Simulation summary

compound  symmetry  case  theory  remark  result
Si(001)-2×1 with all other surface sites capped by H  -  band of the Si-Cl stretch of Cl bonded to Si (mixed with the motion of the slab's own bonds; 2 modes per cell) at the reacting site after the step SiH2Cl2(g) → SiH2Cl* + Cl* (at the two atoms of one dimer (bare Si and bare Si)), slab model with a cell area of 2.4 nm²  r2SCAN+rVV10  the product may have lower forms  intensity-weighted average harmonic wavenumber 537 cm^-1; harmonic wavenumber after deuteration (H → D) 523 cm^-1
4H-SiC  -  oxygen–silicon complex (Oᵢ–Si_C), 4H polytype, charge +2, C1 symmetry, local vibrational mode: the 3rd highest of 5, in a phonon gap  HSE06 at r2SCAN's lattice  its lab check passed, but had no case like this  harmonic wavenumber ν̃ 709 cm^-1
α-cristobalite SiO2(101) with 2.4 OSiMe3 and 2.4 OH per nm²  -  band of the antisymmetric Si-O stretch of O bonded to two Si (the higher in wavenumber of 2 such; one mode per cell), 1.6 nm² cell  r2SCAN+rVV10  such values missed their lab check in r2SCAN+rVV10; one of several forms of this termination  band position (harmonic approximation) 1135 cm^-1; harmonic wavenumber after deuteration (H → D) 1137 cm^-1
monoclinic HfO2  P21/c  Si on Hf's site next to Sn on Hf's site, charge 0, C1 symmetry, local vibrational mode: the 2nd highest of 3  RPBE at r2SCAN's lattice  its lab check passed, but had no case like this; may lie within the host's longitudinal optical band  harmonic wavenumber ν̃ 820 cm^-1
β-Si₃N₄  P6₃/m, No. 176  magnesium–carbon complex (Mg_Si–C_Si), charge 0, C1 symmetry, local vibrational mode: the highest of 4 found about its light atoms, mainly a stretch of N-C  r2SCAN meta-GGA  further local modes may be missing  harmonic wavenumber ν̃ 1452 cm^-1; harmonic vibrational wavenumber after ¹²C → ¹³C isotopic substitution of the defect's C 1419 cm^-1; ν̃_harm (¹⁴N → ¹⁵N at an N 1.32 Å from the defect C) 1435 cm^-1
zinc-blende Si₀.₅Ge₀.₅  -  interstitial carbon atom, an ordered alloy, charge +1, C2v symmetry, local vibrational mode: the 3rd highest of 4, mostly of atoms other than the defect's C  PBEsol at r2SCAN's lattice  -  ω_harm (64-site cell, 1 k-point) 430 cm^-1